Crystal & Symmetry & Case & Method & Remark & Result \\
\hline
La2RhPt3Sn4 & P-4m2 & at 6 GPa & r2SCAN & - & length of lattice vector a 4.483 Å; length of lattice vector c 10.71 Å; density 11.12 g/cm³; average nearest-neighbour interatomic distance 2.769 Å; shortest Rh–X distance (X in the first shell) 2.621 Å; maximum first-shell bond length around rhodium 2.621 Å \\
CuAg₃Se₂ & R32 & - & r2SCAN & - & cell volume per atom 21 Å³/atom \\
C₆H₄ClNO & P2₁ & +2% equibiaxial strain in (100) & mTASK & doubtful & effective mass of electrons 5.07 m_e \\
Y₄AsSb₂Se & Imma & Imma site ordering, fraction of unlike pairs = 46% & HISS & - & calculated electronic band gap 0.0 eV \\
Mg₂Ba₂AsSbF₂ & P4mm & - & r2SCAN & - & effective mass of electrons 0.38 m_e \\
Ag₃Pt₅ & Amm2 & +1% equibiaxial strain in (001) & PBEsol & - & calculated electronic band gap 0.0 eV \\
GaAu₂PdSc₄ & R-3m & - & r2SCAN & - & length of lattice vector a 4.747 Å; length of lattice vector c 23.23 Å; density 8.240 g/cm³; average nearest-neighbour interatomic distance 2.872 Å \\
Ti2Fe2Ir2SnAl & P-4m2 & -2% uniaxial strain along [110] & HSE06 & - & calculated electronic band gap 0.0 eV \\